Calculated properties

the reaction HCOOH* → COOH* + H* on Mo(111) / harmonic transition-state theory on r2SCAN+rVV10//rev-vdW-DF2 (remark: the same calculation in rev-vdW-DF2 missed its lab check on barriers) / log10 of the forward rate coefficient in s⁻¹ at 200 °C 9.9 / log10 of the forward rate coefficient in s⁻¹ at 300 °C 10.4 / log10 of the forward rate coefficient in s⁻¹ at 400 °C 10.7 / log10 of the reverse rate constant in s⁻¹ at 300 °C, per site at unit coverages 5.5 / log10 of the reaction probability per gas-surface collision at 300 °C 0.0
the reaction CH3C(N)NC* → CH3CN* + CN* on Ir(111) / harmonic transition-state theory on RPBE//rev-vdW-DF2 / log10 of the forward rate coefficient in s⁻¹ at 200 °C 5.4 / log10 of the forward rate coefficient in s⁻¹ at 300 °C 7.0 / log10 of the forward rate coefficient in s⁻¹ at 400 °C 8.0 / log10 of the reverse rate constant in s⁻¹ at 300 °C, per site at unit coverages 9.7
the reaction Rh(CH2CHCHCH2)* → Rh* + CH2CHCHCH2* on Rh(111) / harmonic transition-state theory on rev-vdW-DF2 (remark: this method missed its lab check on barriers; the saddle has no imaginary mode on a rigid slab) / log10 of the forward rate coefficient in s⁻¹ at 200 °C 8.3 / log10 of the forward rate coefficient in s⁻¹ at 300 °C 9.0 / log10 of the forward rate coefficient in s⁻¹ at 400 °C 9.4 / log10 of the reverse rate constant in s⁻¹ at 300 °C, per site at unit coverages 10.3
C2H6* dissociation to 2 CH3* on the Si termination of CoSi2(111) / harmonic transition-state theory on optB88-vdW//rev-vdW-DF2 (remark: the same calculation in rev-vdW-DF2 missed its lab check on barriers; only an estimate, as no saddle converged) / log10 of the forward rate coefficient in s⁻¹ at 200 °C -11.6 / log10 of the forward rate coefficient in s⁻¹ at 300 °C -7.4 / log10 of the forward rate coefficient in s⁻¹ at 400 °C -4.4 / log10 of the reverse rate constant in s⁻¹ at 300 °C, per site at unit coverages -8.7 / log10 of the reaction probability per gas-surface collision at 300 °C -19.1
reaction Ru(EtCp)(dmpd)* + O* → Ru(cyclo[C(CHCH3)CHCHCHCH])(dmpd)* + OH* on Ru(0001) precovered with 7.5 O per nm², 1.59 nm² cell, dmpd: 2,4-dimethylpentadienyl / harmonic transition-state theory on rev-vdW-DF2 (remark: this method missed its lab check on clean surfaces' barriers; the barrier may be too high, as the path starts above the reactants' lowest state; may be too fast, as any rise to the separated fragments isn't counted) / log₁₀(k1/s⁻¹), forward step, per site with θ = 1 for each adsorbed reactant, T = 200 °C -0.8 / log₁₀(k1/s⁻¹), forward step, per site with θ = 1 for each adsorbed reactant, T = 300 °C 1.8 / log₁₀(k1/s⁻¹), forward step, per site with θ = 1 for each adsorbed reactant, T = 400 °C 3.6
the reaction HCl* + O* → OH* + Cl* on Si-terminated C49-TiSi2(021) (axes a < c < b) / harmonic transition-state theory on r2SCAN+rVV10//rev-vdW-DF2 (remark: the same calculation in rev-vdW-DF2 missed its lab check on barriers) / log₁₀(k1/s⁻¹), forward step, per site with θ = 1 for each adsorbed reactant, T = 200 °C 13.0 / log₁₀(k1/s⁻¹), forward step, per site with θ = 1 for each adsorbed reactant, T = 300 °C 12.7 / log₁₀(k1/s⁻¹), forward step, per site with θ = 1 for each adsorbed reactant, T = 400 °C 12.5 / log10 of the reverse rate constant in s⁻¹ at 300 °C, per site at unit coverages 1.4
Ta(NH2)F3* decomposition to TaF3* and NH2* over the N-terminated (10-11) facet of epsilon-TaN / harmonic transition-state theory on r2SCAN+rVV10//rev-vdW-DF2 (remark: the same calculation in rev-vdW-DF2 missed its lab check on barriers) / log10 of the forward rate coefficient in s⁻¹ at 200 °C 5.6 / log10 of the forward rate coefficient in s⁻¹ at 300 °C 7.0 / log10 of the forward rate coefficient in s⁻¹ at 400 °C 7.9 / log10 of the reverse rate constant in s⁻¹ at 300 °C, per site at unit coverages 4.0
dissociation of adsorbed SiI into adsorbed I and Si on the Co/Si-terminated CoSi(100) surface / harmonic transition-state theory on rev-vdW-DF2 (remark: this method missed its lab check on barriers) / log10 of the forward rate coefficient in s⁻¹ at 200 °C 10.3 / log10 of the forward rate coefficient in s⁻¹ at 300 °C 10.7 / log10 of the forward rate coefficient in s⁻¹ at 400 °C 10.9 / log10 of the reverse rate constant in s⁻¹ at 300 °C, per site at unit coverages 12.0
the reaction Al(N(CH3)2)2(Cp)* → Al(N(CH3)2)(Cp)* + N(CH3)2* on Al-terminated Al3Ta(110) / harmonic transition-state theory on RPBE//rev-vdW-DF2 / log10 of the forward rate coefficient in s⁻¹ at 200 °C 8.2 / log10 of the forward rate coefficient in s⁻¹ at 300 °C 9.1 / log10 of the forward rate coefficient in s⁻¹ at 400 °C 9.7 / log10 of the reverse rate constant in s⁻¹ at 300 °C, per site at unit coverages 4.4 / log10 of the reaction probability per gas-surface collision at 300 °C -3.7
ZnCl2* dissociation to ZnCl* + Cl* at the (111) surface of copper / harmonic transition-state theory on RPBE//rev-vdW-DF2 (remark: the saddle is mainly another motion than the bond's breaking) / log10 of the forward rate coefficient in s⁻¹ at 200 °C 13.0 / log10 of the forward rate coefficient in s⁻¹ at 300 °C 13.1 / log10 of the forward rate coefficient in s⁻¹ at 400 °C 13.1 / log10 of the reverse rate constant in s⁻¹ at 300 °C, per site at unit coverages 8.8 / log10 of the reaction probability per gas-surface collision at 300 °C -0.5
the reaction SiCl3CH3* → CH3* + SiCl3* on Si-terminated tetragonal MoSi2(112) / harmonic transition-state theory on rev-vdW-DF2 (remark: this method missed its lab check on barriers; a lower path, on which other bonds change too, may exist) / log10 of the forward rate coefficient in s⁻¹ at 200 °C -5.5 / log10 of the forward rate coefficient in s⁻¹ at 300 °C -2.5 / log10 of the forward rate coefficient in s⁻¹ at 400 °C -0.3 / log10 of the reverse rate constant in s⁻¹ at 300 °C, per site at unit coverages -11.6 / log10 of the reaction probability per gas-surface collision at 300 °C -15.1
reaction TiCpCl3* → TiCpCl2* + Cl* on Al-terminated γ-TiAl(110) / harmonic transition-state theory on rev-vdW-DF2 (remark: this method missed its lab check on barriers; only an estimate, as no saddle converged) / log10 of the forward rate coefficient in s⁻¹ at 200 °C 9.9 / log10 of the forward rate coefficient in s⁻¹ at 300 °C 10.2 / log10 of the forward rate coefficient in s⁻¹ at 400 °C 10.4 / log10 of the reverse rate constant in s⁻¹ at 300 °C, per site at unit coverages 3.6 / log10 of the reaction probability per gas-surface collision at 300 °C 0.0
the reaction Si2H6* → 2 SiH3* on Si-terminated Mo3Si(110) / harmonic transition-state theory on RPBE//rev-vdW-DF2 (remark: an adsorbate has partly split; an earlier saddle may be higher) / log10 of the forward rate coefficient in s⁻¹ at 200 °C 11.3 / log10 of the forward rate coefficient in s⁻¹ at 300 °C 11.6 / log10 of the forward rate coefficient in s⁻¹ at 400 °C 11.7
Al(C2H5)3Cl* fragmentation step giving Al(C2H5)2Cl* + C2H5* on a NiAl(110) slab with an Al/Ni mixed termination / harmonic transition-state theory on rev-vdW-DF2 (remark: this method missed its lab check on barriers) / log10 of the forward rate coefficient in s⁻¹ at 200 °C 8.8 / log10 of the forward rate coefficient in s⁻¹ at 300 °C 9.6 / log10 of the forward rate coefficient in s⁻¹ at 400 °C 10.1 / log10 of the reverse rate constant in s⁻¹ at 300 °C, per site at unit coverages 4.6
AlHBr* dissociation to AlH* + Br* at the (110) surface of tungsten / harmonic transition-state theory on optB88-vdW//rev-vdW-DF2 (remark: the same calculation in rev-vdW-DF2 missed its lab check on barriers) / log10 of the forward rate coefficient in s⁻¹ at 200 °C 9.2 / log10 of the forward rate coefficient in s⁻¹ at 300 °C 9.7 / log10 of the forward rate coefficient in s⁻¹ at 400 °C 10.1 / log10 of the reverse rate constant in s⁻¹ at 300 °C, per site at unit coverages 9.0
loss of one O atom from adsorbed HCO to the surface, forming CH* and O*, on Si-terminated NbSi2(10-12) / harmonic transition-state theory on optB88-vdW//rev-vdW-DF2 (remark: the same calculation in rev-vdW-DF2 missed its lab check on barriers) / log10 of the forward rate coefficient in s⁻¹ at 200 °C 10.5 / log10 of the forward rate coefficient in s⁻¹ at 300 °C 11.0 / log10 of the forward rate coefficient in s⁻¹ at 400 °C 11.4
the reaction NiCp2* → Ni(cyclo[CCHCHCHCH])(Cp)* + H* on Ni/Si-terminated NiSi(111) precovered with 1.9 (Cp) per nm², 1.54 nm² cell / harmonic transition-state theory on r2SCAN+rVV10//rev-vdW-DF2 (remark: the same calculation in rev-vdW-DF2 missed its lab check on clean surfaces' barriers; may be too fast, as any rise to the separated fragments isn't counted) / log10 of the forward rate coefficient in s⁻¹ at 200 °C 6.3 / log10 of the forward rate coefficient in s⁻¹ at 300 °C 7.7 / log10 of the forward rate coefficient in s⁻¹ at 400 °C 8.6
reaction Pt(MeCp)(CH3)2* → Pt(CH3)2* + (MeCp)* on Si-terminated PtSi(011) (axes b < a < c) / harmonic transition-state theory on optB88-vdW//rev-vdW-DF2 (remark: the same calculation in rev-vdW-DF2 missed its lab check on barriers; the barrier may be far too high, as the path may not begin at the reactant's lowest pose) / log10 of the forward rate coefficient in s⁻¹ at 200 °C 6.4 / log10 of the forward rate coefficient in s⁻¹ at 300 °C 7.5 / log10 of the forward rate coefficient in s⁻¹ at 400 °C 8.4
the reaction Cu(CH3C(O)CHC(CH2)O)(acac)* → Cu(acac)* + CH3C(O)CHC(CH2)O* on Al-terminated θ-CuAl2(001), acac: acetylacetonate / harmonic transition-state theory on optB88-vdW//rev-vdW-DF2 (remark: the same calculation in rev-vdW-DF2 missed its lab check on barriers; the surface itself rearranges; a bond is so stretched that an adsorbate may be little more than its pieces) / log10 of the forward rate coefficient in s⁻¹ at 200 °C 7.9 / log10 of the forward rate coefficient in s⁻¹ at 300 °C 8.8 / log10 of the forward rate coefficient in s⁻¹ at 400 °C 9.4
*Al(CH3CH(CH2)CH3)3F → *Al(CH3CH(CH2)CH3)3 + *F on RhAl(110) (Al/Rh termination) / harmonic transition-state theory on rev-vdW-DF2 (remark: this method missed its lab check on barriers) / log10 of the forward rate coefficient in s⁻¹ at 200 °C 1.1 / log10 of the forward rate coefficient in s⁻¹ at 300 °C 3.1 / log10 of the forward rate coefficient in s⁻¹ at 400 °C 4.5 / log10 of the reverse rate constant in s⁻¹ at 300 °C, per site at unit coverages 6.9
C2H2_ad → 2 CH_ad on Ni(111) / harmonic transition-state theory on r2SCAN+rVV10//rev-vdW-DF2 (remark: the same calculation in rev-vdW-DF2 missed its lab check on barriers) / log10 of the forward rate coefficient in s⁻¹ at 200 °C 0.8 / log10 of the forward rate coefficient in s⁻¹ at 300 °C 2.9 / log10 of the forward rate coefficient in s⁻¹ at 400 °C 4.4 / log10 of the reverse rate constant in s⁻¹ at 300 °C, per site at unit coverages 7.2 / log10 of the reaction probability per gas-surface collision at 300 °C 0.0